Computed values

harmonic transition-state theory on r2SCAN+rVV10//rev-vdW-DF2 gives the surface reaction CH3CH2I_ads → C2H5_ads + I_ads on Mo(110) with 1.8 × 10¹⁴ cm⁻² of preadsorbed CH2CHCHCH2 (A = 1.12 nm²) (remark: the same calculation in rev-vdW-DF2 missed its lab check on clean surfaces' barriers; the layer has a lower arrangement that the search missed; the saddle is mainly another motion than the bond's breaking; further bonds break past the saddle) a log10 of the forward rate constant in s⁻¹ (200 °C) of 11.3, a log10 of the forward rate constant in s⁻¹ (300 °C) of 11.5, a log10 of the forward rate constant in s⁻¹ (400 °C) of 11.7 and a log10 of the backward rate constant in s⁻¹ (300 °C, per site at unit coverages) of -8.7. harmonic transition-state theory on optB88-vdW//rev-vdW-DF2 predicts that the reaction RuCp(CO)* → Ru(CO)* + (Cp)* on Ru(10-15) (remark: the same calculation in rev-vdW-DF2 missed its lab check on barriers; an adsorbate's ring lies on the surface, and has nearly left its metal) has a log10 of the forward rate constant in s⁻¹ (200 °C) of 5.7, a log10 of the forward rate constant in s⁻¹ (300 °C) of 7.0 and a log10 of the forward rate constant in s⁻¹ (400 °C) of 8.0. harmonic transition-state theory on rev-vdW-DF2 gives the surface reaction Rh(acac)(CO)2* -> Rh(CO)2* + acac* on the (211) surface of Rh precovered with 5.6 CH3 per nm² (1.78 nm² cell, acac: acetylacetonate) (remark: this method missed its lab check on clean surfaces' barriers; may be too fast, as any rise to the separated fragments isn't counted) a log10 of the forward rate constant in s⁻¹ (200 °C) of 9.0, a log10 of the forward rate constant in s⁻¹ (300 °C) of 9.6, a log10 of the forward rate constant in s⁻¹ (400 °C) of 10.0 and a log10 of the reaction probability per collision from the gas (300 °C, if the layer doesn't block it) of 0.0. harmonic transition-state theory on RPBE//rev-vdW-DF2 predicts that the reaction CoCp(CO)2* → Co(cyclo[CCHCHCHCH])(CO)2* + H* on Si-terminated CoSi2(111) precovered with 2.7 N(CH3)2 per nm² (A = 1.49 nm²) (remark: may be too fast, as any rise to the separated fragments isn't counted; the reactant is unbound in this method, so this means little) has a log10 of the forward rate constant in s⁻¹ (200 °C) of -0.2, a log10 of the forward rate constant in s⁻¹ (300 °C) of 2.0 and a log10 of the forward rate constant in s⁻¹ (400 °C) of 3.6. harmonic transition-state theory on r2SCAN+rVV10//rev-vdW-DF2 predicts that the surface reaction CH3OH_ads → CH2OH_ads + H_ads on Ir(111) with 7.8 × 10¹⁴ cm⁻² of preadsorbed CO (A = 1.03 nm²) (remark: the same calculation in rev-vdW-DF2 missed its lab check on clean surfaces' barriers; the layer rearranges into a higher form than its reference, and a lower one may exist) has a log10 of the forward rate constant in s⁻¹ (200 °C) of 3.4, a log10 of the forward rate constant in s⁻¹ (300 °C) of 5.0, a log10 of the forward rate constant in s⁻¹ (400 °C) of 6.1, a log10 of the backward rate constant in s⁻¹ (300 °C, per site at unit coverages) of 4.3 and a log10 of the reaction probability per collision from the gas (300 °C, if the layer doesn't block it) of -6.7. harmonic transition-state theory on RPBE//rev-vdW-DF2 predicts that the decomposition of adsorbed Al(acac)Cl into adsorbed AlCl and adsorbed acetylacetonate on RuAl(110) with Al/Ru termination (acac: acetylacetonate) (remark: DFT didn't follow the whole path) has a log10 of the forward rate constant in s⁻¹ (200 °C) of 7.0, a log10 of the forward rate constant in s⁻¹ (300 °C) of 8.3, a log10 of the forward rate constant in s⁻¹ (400 °C) of 9.1 and a log10 of the backward rate constant in s⁻¹ (300 °C, per site at unit coverages) of 10.8. harmonic transition-state theory on rev-vdW-DF2 predicts that adsorbed CCCHCCF2 → adsorbed CCCHCCF + adsorbed F on θ-CuAl2(101) with Al/Cu termination (remark: this method missed its lab check on barriers; the saddle has no imaginary mode on a rigid slab) has a log10 of the forward rate constant in s⁻¹ (200 °C) of 6.5, a log10 of the forward rate constant in s⁻¹ (300 °C) of 7.5, a log10 of the forward rate constant in s⁻¹ (400 °C) of 8.3 and a log10 of the backward rate constant in s⁻¹ (300 °C, per site at unit coverages) of -5.9.